Calculated properties

Q: What does PBEsol on HSE06 geometries give for Cl on O's site next to Mg on Zr's site in monoclinic ZrO2 (space group P21/c) (charge -2, spin 1/2, on the O site with 3 Zr at a mean 2.09 Å, about C1 symmetry, nucleus: Zr with 7 O at 2.03 to 2.28 Å, 3.98 Å from the atom with the most spin) (remark: not checked against measurements)?
A: The e²qQ/h (⁹¹Zr) is -27.9 MHz.